PET-OMat-S (machine-learned potential) gives a neutral missing ruthenium atom in CuRu<sub>3</sub>Y<sub>2</sub> in R-3m, #166 (24-atom supercell, elemental reference states) a formation enthalpy of 1.60 eV.

DFT-PBEsol predicts that Gd substituting for Hf in cotunnite HfO2 in Pnma (6.25% Gd) (remark: doubtful) has a net spin magnetisation per cell of 6.209 μB and a largest atomic spin magnetic moment of 6.790 μB.

DD-PBE0 gives a neutral missing carbon atom in C<sub>4</sub>CoCsO<sub>4</sub> in I-4, #82 (supercell size: 40 atoms) a computed largest eigenvalue gap in the neighborhood of the Fermi level of 5.784 eV, a computed E<sub>LUMO</sub> − E<sub>HOMO</sub> of 5.784 eV, a net spin magnetisation per cell of 2 μB and a largest atomic spin magnetic moment of 1.913 μB.

DFT-PBEsol predicts that AlAuCa in P4/nmm, #129 has a frequency of the lowest Γ-point optical mode (negative values denote imaginary frequencies) of 66.81 1/cm.

PET-OMat-S (machine-learned potential) predicts that AgCd<sub>6</sub>SrZn<sub>3</sub> in P-6m2, #187 has an E<sub>form</sub> of -0.13 eV/atom.

hybrid DFT (HSE06) predicts that a neutral N vacancy in Ti4AlSiN2 in P-6m2 (32-atom cell, from the pure elements) (remark: doubtful: it includes the strain energy of another functional's geometry) has a formation enthalpy of 4.42 eV.

DFT (r2SCAN) gives a free-standing 2D crystal of Se<sub>4</sub>SnZr a work function of 6.18 eV.

PET-OMat-S (machine-learned potential) predicts that AgAuSn<sub>2</sub> (010) in P2<sub>1</sub>/m, #11 (t<sub>film</sub> = 6.5 Å) has a γ<sub>surf</sub> of 0.54 J m-2.

DFT-PBEsol predicts that a substitutional niobium impurity at the iron site in Heusler Co<sub>2</sub>FeSi (on 1 of 8 sublattice sites) has a substitution energy E<sub>sub</sub> of 0.49 eV.

DFT-PBEsol gives B<sub>2</sub>PSb (11-20) in R3m, #160 (t<sub>film</sub> = 8.6 Å) a γ<sub>surf</sub> of 1.22 J m-2.

rVV10 gives a substitutional germanium impurity at the bismuth site (site 3 of 4) in Bi<sub>4</sub>S<sub>2</sub>Sb<sub>2</sub>Te<sub>7</sub> in P1, #1 (on 1 of 8 sublattice sites) a unit cell dimension a of 4.311 Å, a b lattice parameter of 11.38 Å, a c lattice constant of 11.56 Å, an average bond length at the dopant site (6 nearest neighbors) of 2.995 Å and a ΔV<sub>atom</sub>/V<sub>atom</sub> of -1.039 %.

BEEF-vdW gives AsC<sub>2</sub>Hf<sub>4</sub>In in P-6m2, #187 a density of electronic states g(E) within roughly 0.2 eV on either side of the Fermi level of 0.397 states/eV per atom.